Calculated properties

V3Mn2Ni (#123)
functional: r2SCAN
total magnetic moment per atom: 0.3 μB/atom

Zr5NiRu4 (#123)
functional: r2SCAN
total magnetic moment per atom: 0.0 μB/atom

K8PaO6 (R-3)
functional: r²SCAN+rVV10
total magnetic moment per atom: 0.0 μB/atom

NaTlOsF6 (#149)
functional: r2SCAN
total magnetic moment per atom: 0.2 μB/atom

NbV6Mo3 (#11)
functional: r2SCAN
total magnetic moment per atom: 0.2 μB/atom

Rb2PuO2Cl4 (#12)
functional: r²SCAN+U
total magnetic moment per atom: 0.2 μB/atom

Hf3Fe2Cu (#123)
functional: r2SCAN
total magnetic moment per atom: 0.0 μB/atom

La3Co7Pt2 (#166)
functional: r2SCAN
total magnetic moment per atom: 0.1 μB/atom

Sr2NiIr3Si4 (#115)
functional: r2SCAN
total magnetic moment per atom: 0.0 μB/atom

TiNi14Zn (#123)
functional: r2SCAN
total magnetic moment per atom: 0.5 μB/atom

La2NiInO6 (#14)
functional: r²SCAN+U
total magnetic moment per atom: 0.1 μB/atom

HfNiRh2 (#123)
functional: r2SCAN
total magnetic moment per atom: 0.2 μB/atom

MnCrI4 (#12)
functional: r²SCAN+U+rVV10
total magnetic moment per atom: 0.2 μB/atom

Cu8Fe2O5(PO4)4 (#5)
functional: r²SCAN+U
total magnetic moment per atom: 0.0 μB/atom

CaLa8Y2 (C2/m)
functional: r2SCAN
total magnetic moment per atom: 0.0 μB/atom

TlMgNpCl6 (P-31c)
functional: r²SCAN+rVV10
total magnetic moment per atom: 0.0 μB/atom

La2MnO6 (#15)
functional: r²SCAN+U
total magnetic moment per atom: 0.0 μB/atom

C16H7CuN9 (#2)
functional: r²SCAN+rVV10
total magnetic moment per atom: 0.0 μB/atom

Hf2TiAlC (P4/mmm)
functional: r2SCAN
total magnetic moment per atom: 0.0 μB/atom

K2Cr2TiSe6 (#12)
functional: r²SCAN+rVV10
total magnetic moment per atom: 0.5 μB/atom

SrCaRh (#64)
functional: r2SCAN
total magnetic moment per atom: 0.1 μB/atom

CrCo3Ni (P-1)
functional: r2SCAN
total magnetic moment per atom: 0.5 μB/atom

LaZrIn2 (#47)
functional: r2SCAN
total magnetic moment per atom: 0.1 μB/atom

MnFe14Zn (#65)
functional: r2SCAN
total magnetic moment per atom: 2.5 μB/atom

C8H12Cl4FeN6 (#2)
functional: r²SCAN+rVV10
total magnetic moment per atom: 0.0 μB/atom

K3Ag2HP4O14 (P-1)
functional: r2SCAN
total magnetic moment per atom: 0.0 μB/atom

Ba2Cu2F7 (#2)
functional: r2SCAN
total magnetic moment per atom: 0.1 μB/atom

V4Cr2Ge3C3 (#15)
functional: r2SCAN
total magnetic moment per atom: 0.0 μB/atom

TiIn (#123)
functional: r2SCAN
total magnetic moment per atom: 0.0 μB/atom

CrUS4 (#10)
functional: r²SCAN+rVV10
total magnetic moment per atom: 0.7 μB/atom

C16H12CoN6S2 (#15)
functional: r²SCAN+rVV10
total magnetic moment per atom: 0.1 μB/atom

Rb2Cu3HgF12 (#12)
functional: r2SCAN
total magnetic moment per atom: 0.1 μB/atom